DFT results

BaIrPdO6 (space group P312)
functional: r2SCAN
computed widest band gap in the vicinity of the Fermi level: 0.355 eV
computed energy gap between occupied and unoccupied states: 0.355 eV

CuIn5S4Se4 (space group P-42m), neutral Se-on-In antisite (next to 4 Se), 28-atom cell
functional: HSE06
remark: doubtful
total spin magnetic moment of the cell: 0.000 μ_B
maximum spin magnetic moment on a single atom: 0.000 μ_B

Cu3In2Pd3 (space group Pmmm), silver replacing palladium (site 2 of 3), 1 out of 12
functional: PBEsol
density of states N(E) averaged over approximately E_F ± 0.4 eV: 0.332 states/eV per atom

FeGaIr (space group P-62m), (10-10) surface, 4.1 Å thin film
functional: r2SCAN
magnetic moment per atom: 1.23 Bohr magnetons per atom

NbO4Tl3 (space group Imm2), mercury replacing thallium (3-fold site), 1 out of 12
functional: HISS
computed energy gap between occupied and unoccupied states: 1.687 eV
total spin magnetic moment of the cell: 1 μ_B
maximum spin magnetic moment on a single atom: 0.195 μ_B

Ge2LaNiZn (space group I-4m2), (100) surface, 6.2 Å thin film
functional: r2SCAN
surface energy γ: 1.31 J/m2

ruthenium monoboride (space group Immm), (100) surface, 4.3 Å thin film
functional: r2SCAN+SOC
remark: doubtful: it includes the strain energy of another functional's geometry
surface energy γ: 2.73 J/m2

Ga11Ti5 (space group P4mm)
functional: SOGGA
density of states N(E) averaged over approximately E_F ± 0.4 eV: 0.418 states/eV per atom